## Y₂IrNi (Fm3̄m), (110) surface plane, t_film = 11.9 Å
HSE06 results
remark: doubtful: it includes the strain energy of another functional's geometry
surface energy: 1.3 J/m2

## Pb₂SnS₃ (Imm2), (100) surface plane, t_film = 8.3 Å
LDA results
remark: doubtful: it includes the strain energy of another functional's geometry
surface energy: 0.5 J/m2

## Rb₂SbF₅ (Cmcm), (001) surface plane, t_film = 16.9 Å
r2SCAN results
surface energy: 0.3 J/m2

## ordered Mg₀.₈Zn₀.₂Ag (P4/mmm), (110) surface plane, t_film = 4.6 Å
HSE06 results
remark: doubtful: it includes the strain energy of another functional's geometry
surface energy: 0.8 J/m2

## GeSiC (I41md), (110) surface, 3.6 Å film
r2SCAN results
surface energy: 1.4 J/m2

## Cd₃S₂Te (P6₃mc), (101̄0) surface plane, t_film = 7.4 Å
LDA results
remark: doubtful: it includes the strain energy of another functional's geometry
surface energy: 0.3 J/m2

## Pt₂NiCu₃ (I4₁/amd), (001) surface plane, t_film = 11.0 Å
optPBE-vdW results
remark: doubtful: it includes the strain energy of another functional's geometry
surface energy: 1.7 J/m2

## MgRh₂Zn₂ (P4/mbm), (100) surface plane, t_film = 10.3 Å
HSE06 results
remark: doubtful: it includes the strain energy of another functional's geometry
surface energy: 1.6 J/m2

## FrZnI₃ (Cmc2₁), (010) surface plane, t_film = 7.4 Å
PBEsol results
surface energy: 0.1 J/m2

## OsTlO₃ (R3̄), (112̄0) surface plane, t_film = 10.9 Å
r2SCAN results
remark: doubtful: it includes the strain energy of another functional's geometry
surface energy: 0.5 J/m2

## MnFe₂Co₃ (Cmmm), (100) surface plane, t_film = 8.3 Å
HSE06 results
remark: doubtful: it includes the strain energy of another functional's geometry
surface energy: 2.0 J/m2

## NbVRu₂ (P4/mmm), (110) surface plane, t_film = 6.2 Å
MS-B86bl results
remark: doubtful: it includes the strain energy of another functional's geometry
surface energy: 2.8 J/m2

## WPtAu (P4/nmm), (110) surface, 9.8 Å film
HSE06 results
remark: doubtful: it includes the strain energy of another functional's geometry
surface energy: 2.3 J/m2

## Ti₄CN₃ (P2/c), (010) surface plane, t_film = 12.0 Å
PBEsol results
surface energy: 3.0 J/m2

## MgLaAgSi₂ (I4̄m2), (100) surface plane, t_film = 4.2 Å
PET-OMAD-S (machine-learned potential) results
surface energy: 1.0 J/m2

## MoIr (P4/mmm), (110) surface plane, t_film = 9.7 Å
HISS+SOC results
remark: doubtful: it includes the strain energy of another functional's geometry
surface energy: 3.8 J/m2

## Sc₆GeSe₂S₃ (C2/m), (010) surface plane, t_film = 5.6 Å
r2SCAN results
surface energy: 1.0 J/m2

## MgLaCu₂Ga₂ (P3̄m1), (112̄0) surface plane, t_film = 8.5 Å
PBEsol results
surface energy: 1.2 J/m2

## SrPd₄In₆ (I4̄2m), (001) surface plane, t_film = 10.0 Å
r2SCAN+D3(BJ)-ATM results
surface energy: 1.2 J/m2

## Ir₃Pt (R3̄m), (112̄0) surface plane, t_film = 8.2 Å
LDA results
remark: doubtful: it includes the strain energy of another functional's geometry
surface energy: 3.7 J/m2

## BaAgAsTe₃ (P2₁/m), (110) surface plane, t_film = 3.9 Å
rev-vdW-DF2 results
remark: doubtful: it includes the strain energy of another functional's geometry
surface energy: 0.5 J/m2

## La8AgCu2 (C2/m), (010) surface, 7.7 Å film
PBEsol results
surface energy: 0.9 J/m2

## SrOs₂O₆ (P3̄1m), (101̄1) surface plane, t_film = 6.8 Å
HISS+SOC results
remark: doubtful: it includes the strain energy of another functional's geometry
surface energy: 0.5 J/m2

## Ta₈Co (I4/mmm), (110) surface plane, t_film = 13.5 Å
EAM (force field) results
surface energy: 2.0 J/m2

## Ge₆SiC (R3m), (112̄0) surface plane, t_film = 9.5 Å
HSE06 results
remark: doubtful: it includes the strain energy of another functional's geometry
surface energy: 0.8 J/m2

## CuPd₆AuSn₄ (P3̄m1), (101̄0) surface plane, t_film = 3.9 Å
r2SCAN results
surface energy: 1.0 J/m2

## Y3CoAl3Sn2 (P-62m), (10-10) surface, 6.2 Å film
r2SCAN+rVV10 results
surface energy: 1.3 J/m2

## CsIF (I4/mmm), (110) surface plane, t_film = 6.2 Å
r2SCAN results
surface energy: 0.1 J/m2

## RbLiBr2 (P4/nmm), (100) surface, 10.0 Å film
WC results
remark: doubtful: it includes the strain energy of another functional's geometry
surface energy: 0.1 J/m2

## La₄PdAg₃ (P4/mmm), (110) surface plane, t_film = 7.9 Å
r2SCAN results
surface energy: 0.8 J/m2

## Hf₂Ni₂Sn (P4₂/mnm), (100) surface plane, t_film = 14.0 Å
HSE03 results
remark: doubtful: it includes the strain energy of another functional's geometry
surface energy: 2.0 J/m2

## SrAuBi (P6₃mc), (112̄0) surface plane, t_film = 12.1 Å
r2SCAN results
remark: doubtful: it includes the strain energy of another functional's geometry
surface energy: 0.6 J/m2